DFT results

At the LAK on r2SCAN geometries level, a Zn atom (neighbours O at 1.95, 1.98, 2.01 and 2.04 Å; nearest metal Ga at 3.01 Å; 3.17 Å from the defect) at interstitial H (charge 0; as H on metal; nearest metals Zn at 1.6 Å, Ga at 2.6 Å, Zn at 3.2 Å, Ga at 3.4 Å and In at 3.4 Å) in amorphous In-Ga-Zn-O (In:Ga:Zn = 1:2:1) (remark: a learned potential made the glass; the structure isn't a minimum in HSE06; this form is never the stable one in HSE06) shows a N_s↑ − N_s↓ in the atom's PAW sphere of -0.002 electrons, a spin-up minus spin-down p occupancy of the atom's PAW sphere of -0.002 electrons and an on-site d spin population (PAW sphere) of 0.003 electrons.
According to r²SCAN, cubic platinum dialuminide (PtAl2) (space group Fm-3m, no. 225) (fluorite structure, uniaxial tension along [111], all other stress components relaxed) has a tensile modulus at low strain of 135 GPa.